{"formula": "KPt2Te2", "sg": "I4/mmm", "case": "element: Te", "xc": "a learned potential, harmonic, on a structure that the potential relaxed and DFT didn't", "lowest optical phonon at Γ (negative if imaginary) by a learned potential [cm⁻¹]": -48, "highest phonon at Γ without the LO shift by a learned potential [cm⁻¹]": 155, "lowest phonon among the waves that double the cell (negative if imaginary) by a learned potential [cm⁻¹]": -47, "most imaginary phonon (negative, or 0 if there is none) by a learned potential [cm⁻¹]": -57, "top of the phonon spectrum by a learned potential [cm⁻¹]": 156}
{"formula": "SrNiN", "sg": "P42/mmc", "xc": "a learned potential, harmonic, on a structure that the potential relaxed and DFT didn't", "lowest optical phonon at Γ (negative if imaginary) by a learned potential [cm⁻¹]": 106, "highest phonon at Γ without the LO shift by a learned potential [cm⁻¹]": 760, "lowest phonon among the waves that double the cell (negative if imaginary) by a learned potential [cm⁻¹]": 50, "most imaginary phonon (negative, or 0 if there is none) by a learned potential [cm⁻¹]": 0, "top of the phonon spectrum by a learned potential [cm⁻¹]": 764, "mean phonon frequency by a learned potential [cm⁻¹]": 283}
{"formula": "ZrTi4Tc3", "sg": "P4/mmm", "xc": "a learned potential, harmonic, on a structure that the potential relaxed and DFT didn't", "lowest optical phonon at Γ (negative if imaginary) by a learned potential [cm⁻¹]": 58, "highest phonon at Γ without the LO shift by a learned potential [cm⁻¹]": 317, "lowest phonon among the waves that double the cell (negative if imaginary) by a learned potential [cm⁻¹]": 28, "most imaginary phonon (negative, or 0 if there is none) by a learned potential [cm⁻¹]": 0, "top of the phonon spectrum by a learned potential [cm⁻¹]": 319, "mean phonon frequency by a learned potential [cm⁻¹]": 185}
{"formula": "Cs2GeI3Cl", "sg": "Cmc21", "xc": "a learned potential, harmonic, on a structure that the potential relaxed and DFT didn't", "lowest optical phonon at Γ (negative if imaginary) by a learned potential [cm⁻¹]": 28, "highest phonon at Γ without the LO shift by a learned potential [cm⁻¹]": 243, "lowest phonon among the waves that double the cell (negative if imaginary) by a learned potential [cm⁻¹]": 8, "most imaginary phonon (negative, or 0 if there is none) by a learned potential [cm⁻¹]": 0, "top of the phonon spectrum by a learned potential [cm⁻¹]": 270, "mean phonon frequency by a learned potential [cm⁻¹]": 75}
{"formula": "NH3OF4", "sg": "R3", "xc": "a learned potential, harmonic, on a structure that the potential relaxed and DFT didn't", "lowest optical phonon at Γ (negative if imaginary) by a learned potential [cm⁻¹]": 59, "highest phonon at Γ without the LO shift by a learned potential [cm⁻¹]": 3153, "lowest phonon among the waves that double the cell (negative if imaginary) by a learned potential [cm⁻¹]": 7, "top of the phonon spectrum by a learned potential [cm⁻¹]": 3181}
{"formula": "CaAl2O4", "sg": "P-1", "xc": "a learned potential, harmonic, on a structure that the potential relaxed and DFT didn't", "lowest optical phonon at Γ (negative if imaginary) by a learned potential [cm⁻¹]": 68, "highest phonon at Γ without the LO shift by a learned potential [cm⁻¹]": 959, "lowest phonon among the waves that double the cell (negative if imaginary) by a learned potential [cm⁻¹]": 52, "most imaginary phonon (negative, or 0 if there is none) by a learned potential [cm⁻¹]": 0, "top of the phonon spectrum by a learned potential [cm⁻¹]": 1003, "mean phonon frequency by a learned potential [cm⁻¹]": 447}
{"formula": "HfIrGe", "sg": "P-62m", "xc": "a learned potential, harmonic, on a structure that the potential relaxed and DFT didn't", "lowest optical phonon at Γ (negative if imaginary) by a learned potential [cm⁻¹]": 14, "highest phonon at Γ without the LO shift by a learned potential [cm⁻¹]": 268, "lowest phonon among the waves that double the cell (negative if imaginary) by a learned potential [cm⁻¹]": 44, "most imaginary phonon (negative, or 0 if there is none) by a learned potential [cm⁻¹]": 0, "top of the phonon spectrum by a learned potential [cm⁻¹]": 282, "mean phonon frequency by a learned potential [cm⁻¹]": 154}
{"formula": "WCo2P3", "sg": "P-6m2", "case": "element: Co", "xc": "PET-OMat, harmonic (on a structure that the potential relaxed and DFT didn't)", "lowest optical phonon at Γ (negative if imaginary) by a learned potential [cm⁻¹]": 137, "highest phonon at Γ without the LO shift by a learned potential [cm⁻¹]": 368, "lowest phonon among the waves that double the cell (negative if imaginary) by a learned potential [cm⁻¹]": -93, "most imaginary phonon (negative, or 0 if there is none) by a learned potential [cm⁻¹]": -93, "top of the phonon spectrum by a learned potential [cm⁻¹]": 412}
{"formula": "ScRh3B2", "sg": "P-62m", "case": "element: Sc", "xc": "a learned potential, harmonic, on a structure that the potential relaxed and DFT didn't", "lowest optical phonon at Γ (negative if imaginary) by a learned potential [cm⁻¹]": 54, "highest phonon at Γ without the LO shift by a learned potential [cm⁻¹]": 646, "lowest phonon among the waves that double the cell (negative if imaginary) by a learned potential [cm⁻¹]": 8, "top of the phonon spectrum by a learned potential [cm⁻¹]": 750}
{"formula": "Hf3ZnC2", "sg": "P-3m1", "xc": "PET-MAD, harmonic, on a structure that the potential relaxed and DFT didn't", "lowest optical phonon at Γ (negative if imaginary) by a learned potential [cm⁻¹]": 93, "highest phonon at Γ without the LO shift by a learned potential [cm⁻¹]": 588, "lowest phonon among the waves that double the cell (negative if imaginary) by a learned potential [cm⁻¹]": 37, "most imaginary phonon (negative, or 0 if there is none) by a learned potential [cm⁻¹]": 0, "top of the phonon spectrum by a learned potential [cm⁻¹]": 644, "mean phonon frequency by a learned potential [cm⁻¹]": 275}
{"formula": "PdAsS", "sg": "P213", "xc": "a learned potential, harmonic, on a structure that the potential relaxed and DFT didn't", "lowest optical phonon at Γ (negative if imaginary) by a learned potential [cm⁻¹]": 101, "highest phonon at Γ without the LO shift by a learned potential [cm⁻¹]": 332, "lowest phonon among the waves that double the cell (negative if imaginary) by a learned potential [cm⁻¹]": 61, "most imaginary phonon (negative, or 0 if there is none) by a learned potential [cm⁻¹]": 0, "top of the phonon spectrum by a learned potential [cm⁻¹]": 341, "mean phonon frequency by a learned potential [cm⁻¹]": 199}
{"formula": "RbKPb2O3", "sg": "R32", "xc": "a learned potential, harmonic, on a structure that the potential relaxed and DFT didn't", "lowest optical phonon at Γ (negative if imaginary) by a learned potential [cm⁻¹]": 50, "highest phonon at Γ without the LO shift by a learned potential [cm⁻¹]": 628, "lowest phonon among the waves that double the cell (negative if imaginary) by a learned potential [cm⁻¹]": 12, "most imaginary phonon (negative, or 0 if there is none) by a learned potential [cm⁻¹]": 0, "top of the phonon spectrum by a learned potential [cm⁻¹]": 665, "mean phonon frequency by a learned potential [cm⁻¹]": 193}